Calculated properties

[r²SCAN+D4] Ge8AsTe [Cmc21]: formation enthalpy = 0.00 eV atom⁻¹
[r²SCAN+rVV10] orthorhombic ordered Ge₀.₃₇₅Si₀.₆₂₅ [Pmma, orthorhombic]: net magnetization = 0.00 μB per atom
[r²SCAN+rVV10] monoclinic RbSc₁₃Ti₆S₃₂ [P2/m, monoclinic]: formation enthalpy = -1.92 eV atom⁻¹
[DFT-r2SCAN] hexagonal ScTi₃N₂ [P6₃/mmc, hexagonal]: formation enthalpy = -1.38 eV atom⁻¹
[DFT-r2SCAN] Bi2MoO6 [Pca21]: bulk modulus B = 46 GPa
[DFT-r2SCAN] tetragonal Be₂SiC₂ [P4₂/nmc, tetragonal]: shear elastic modulus = 203 GPa, Young's modulus = 453 GPa
[G₀W₀@r²SCAN, before the exciton] LiTmHfSe4 [P4122] (remark: 4f levels left out): computed G₀W₀ quasiparticle gap (excitonic effects neglected) = 2.56 eV
[r²SCAN+rVV10] triclinic Hg₂Mo₃I₇Br [P1̄, triclinic]: shear elastic modulus = 7 GPa, Young's modulus = 18 GPa
[HSE06+D3] tetragonal NaLiIn₂Te₄ [I4̄, tetragonal]: net magnetization = 0.00 μB per atom
[DFT-r2SCAN] rhombohedral Li₇Co₈AuC₃₂O₃₂ [R3m, rhombohedral]: density = 1.95 g/cm³, cohesive energy of the solid = 5.63 eV atom⁻¹
[DFT-r2SCAN] hexagonal Mn₂AlB [P6₃/mmc, hexagonal]: shear elastic modulus = 88 GPa, Young's modulus = 206 GPa
[r²SCAN+U] triclinic NiMnFeSb₂(PO₄)₆ [P1, triclinic]: formation enthalpy = -2.13 eV atom⁻¹
[DFT-r2SCAN] tetragonal Na₂HgSiS₄ [I4̄, tetragonal]: computed bandgap energy = 2.59 eV
[DFT-r2SCAN] tetragonal DyAsTe [P4/nmm, tetragonal] (remark: 4f moments left out): net magnetization = 0.00 μB per atom
[DFT-r2SCAN] rhombohedral Mn₂Co₂Ni₂SnGe [R3̄m, rhombohedral], (0001) face: specific surface energy = 1.89 J m⁻²
[r²SCAN+rVV10] BeV2Si21O48 [C2]: shear elastic modulus = 40 GPa, Young's modulus = 89 GPa
[r²SCAN+rVV10] CHS3 [P21]: formation enthalpy = -0.02 eV atom⁻¹
[a photovoltaic cell's simulation (drift-diffusion, with HSE06's gap and AMSET on r²SCAN's bands)] monoclinic BaSiP₂ [C2/c, monoclinic], light: sun, lifetime: 1, gap: HSE06, bands: semilocal: photovoltaic efficiency η in sunlight = 6.1 %, Voc (solar illumination) = 0.67 V, short-circuit current per unit incident power under solar illumination = 131 mA/W, fill factor under solar illumination = 70 %
[DFT-r2SCAN] tetragonal actinium oxychloride (AcOCl) [P4/nmm, tetragonal]: formation enthalpy = -3.52 eV atom⁻¹
[DFT-r2SCAN] tetragonal barium indate (Ba₂In₂O₅) [I4₁22, tetragonal], (105) face (remark: may be polar): specific surface energy = 0.90 J m⁻²
[DFT-PBEsol] tetragonal SrThCu₂Ge₂N₂ [P4mm, tetragonal]: bulk modulus B = 123 GPa
[r²SCAN+rVV10] triclinic LiCr₄Mo(CO)₂₀(C₂HNF₂)₃(CN)F₂ [P1, triclinic]: bulk modulus B = 12 GPa
[DFT-r2SCAN] TiWO5 [P4/n], (001) surface, on: cation: adsorption energy of H₂O at a cation site = -0.64 eV, adsorption energy of NH₃ at a cation site = -0.70 eV, E_ads(H₂O) − E_ads(NH₃) on a metal or metalloid ion = 0.06 eV
[r²SCAN+rVV10] BaSn2P2 [R-3m]: net magnetization = 0.00 μB per atom